DFT results

Crystal  Space group  Case  experimental value  Theory  Remark  Result
hexagonal Sr2Mg6Zn3  P-62m, no. 189  -  -  MACE-MPA-0 (machine-learned potential)  without LO-TO splitting  highest phonon wavenumber at q = 0 (without LO–TO splitting) 231 cm-1
tetragonal NiZnAs  P4/nmm, no. 129  -  -  rev-vdW-DF2  -  density of states within about 0.4 eV of the Fermi energy 0.448 states/eV per atom
rhombohedral La8GeTe4S3  R-3m, no. 166  neutral missing La atom (V_La) (next to 3 S and 3 Te), pure-element reservoirs, 32-atom supercell  -  BEEF-vdW  doubtful: it includes the strain energy of another functional's geometry  defect formation enthalpy ΔH_f 1.98 eV
tetragonal RbClF  I4/mmm, no. 139  -  -  vdW-DF-cx  without LO-TO splitting  highest phonon wavenumber at q = 0 (without LO–TO splitting) 412 cm-1
tetragonal Rh4Al (110)  I4/m, no. 87  film thickness 16.9 Å  -  HISS  -  computed energy gap 0.00 eV
tetragonal LaPt3Sb  I4mm, no. 107  neutral missing Pt atom (V_Pt) (9-fold site), 25-atom simulation cell  -  hybrid DFT (HSE06)  -  density of states within about 0.4 eV of the Fermi energy 0.451 states/eV per atom
monoclinic Bi4Te4SeS  P2/m, no. 10  -  -  r2SCAN+rVV10  -  volume 32.5 A^3/atom
cubic Sc4P3N  Pm-3m, no. 221  -  -  DFT-PBEsol  -  incompressibility 115 GPa
monoclinic Nb4MoGe3  C2/c, no. 15  neutral antisite Ge on the Mo sublattice (Ge_Mo), pure-element reservoirs, 32-atom supercell  -  PET-OMat-S (machine-learned potential)  -  defect formation enthalpy ΔH_f 1.16 eV
ZrSn2S4Se2  C2/m  sheet, 1 layer  -  r2SCAN+D3(BJ)  -  m_e* 0.65 mₑ
tetragonal HfNbO4  P-42_1m, no. 113  P dopant on an O site (P_O) (next to 2 Hf and 1 Nb), 1/16 substitution  -  DFT (r2SCAN)  doubtful  energy of substitution 6.30 eV
tetragonal W2RhAl5  P4/mmm, no. 123  neutral antisite Al on the Rh sublattice (Al_Rh), 32-atom simulation cell  -  DFT (r2SCAN)  -  density of states within about 0.4 eV of the Fermi energy 0.452 states/eV per atom
rhombohedral SrMgAuAg  R3m, no. 160  -  -  DFT-PBEsol  -  incompressibility 44 GPa
tetragonal perovskite BaTiO3  -  -  band gap 3.26 eV (tetragonal, 298 K)  HLE16  -  computed widest gap in the density of states around E_F 1.819 eV; computed HOMO-LUMO energy gap ΔE_HL 1.819 eV
LiRaAgAs2  I-4m2  (100) surface, 6.9 Å film  -  DFT (r2SCAN)  -  surface energy σ 0.73 J m-2
orthorhombic Hf3CSb (100)  Cmcm, no. 63  film thickness 7.0 Å  -  DFT (r2SCAN)  -  computed energy gap 0.00 eV
monoclinic Mn3Fe3Sn2  Pm, no. 6  -  -  OFR2  -  magnetization M 1.45 μ_B/atom
triclinic VNb4O12  P1, no. 1  -  -  DFT (r2SCAN)  -  computed HOMO-LUMO energy gap ΔE_HL 1.046 eV
Ba2Ga3Sn  Pmm2  -  -  hybrid DFT (HSE06)  -  density of states within about 0.4 eV of the Fermi energy 0.362 states/eV per atom
Nb4Mo2Si3Ge  Amm2  -  -  DFT (r2SCAN)  -  computed energy gap 0.00 eV
monoclinic SrSn5Te6  C2/m, no. 12  -  -  DFT (r2SCAN)  -  heat of formation -0.53 eV atom⁻¹
In7AlPAs7  Pmm2  neutral In vacancy (site 4 of 7), 32-atom cell  -  DFT-PBEsol  -  average outward relaxation of the first-neighbor shell around the defect -0.391 Å; maximum host-atom displacement 0.499 Å
tetragonal MgTiTa  P4/nmm, no. 129  Mo dopant on a Ta site (Mo_Ta), 1/8 substitution  -  hybrid DFT (HSE06)  -  energy of substitution -0.42 eV
orthorhombic Y2Ni2Sn (010)  Immm, no. 71  film thickness 11.1 Å  -  hybrid DFT (HSE06)  -  computed energy gap 0.00 eV